Crystal	Case	Theory	Remark	Result
H-terminated Si(110) except at the reaction site	reaction Ge2H6(g) → GeH3* + GeH3* (dissociative adsorption) at two bonded surface atoms (bare Si and bare Si), A = 1.25 nm² per surface cell	r²SCAN+rVV10	this method missed its lab check on barriers	activation barrier relative to the adsorbed state 0.43 eV; saddle-point energy relative to the separated reactants -0.10 eV; overall reaction barrier, maximum energy rise from any state to a subsequent state 0.43 eV
(101)-oriented α-cristobalite SiO$_{2}$ with 4.9 single surface silanol groups per square nanometer	etch step (*O)2SiF2 + NH3(g) → (*O)SiF2(NH2) + *OH (NH3 breaking the Si-O back bond; once the site has reacted with 1 HF), simulation cell of 1.63 nm²	HSE06-D3(BJ)//r²SCAN+rVV10 with a CCSD(T) cluster correction	r2SCAN+rVV10 missed its lab check on barriers	activation barrier relative to the adsorbed reactants 1.71 eV; relative TS energy (separated reactants = 0) 1.03 eV; reverse activation barrier 0.68 eV
H-covered Si(001)-(2×1) having one Ge atom as the nearest non-bonded neighbour of the reaction site among equivalent top-layer sites	reaction H* + H* → H2(g) (recombinative desorption) at neighbouring atoms of two dimers in one row (Si-H and Si-H), A = 2.36 nm² per surface cell	rev-vdW-DF2//r²SCAN+rVV10	r2SCAN+rVV10 missed its lab check on barriers	activation energy barrier (E$_{a}$) 2.08 eV; energy barrier of the reverse surface reaction, from adsorbed products -0.08 eV; energetic span of the reaction path, desorption included (largest rise from any state to a later one) 2.24 eV
4H-SiC(0001):H (one Si–H bond per topmost Si)	reaction Si-H* + SiMe3(NMe2) → Si-NMe2* + SiHMe3 (SiMe3(NMe2) = (dimethylamino)trimethylsilane), A = 0.98 nm² per cell	rev-vdW-DF2//r²SCAN+rVV10	r2SCAN+rVV10 missed its lab check on barriers; on the hexagonally stacked one of this polytype's two terraces	activation energy from the adsorbed state 3.32 eV; E$_{TS}$ − E(separated reactants) 2.90 eV